Sc5InN6 in Pmmm by HSE → formation enthalpy -1.68 eV per atom
RbScPH in P6_3mc by PET-OMAD-S+D3(BJ) (machine-learned potential) → formation enthalpy -0.62 eV per atom
In3AlSbAs3 in R3m by HSE → formation enthalpy -0.36 eV per atom
YCuMnGe2 in I-4m2 by MACE-MPA-0 (machine-learned potential) → formation enthalpy -0.48 eV per atom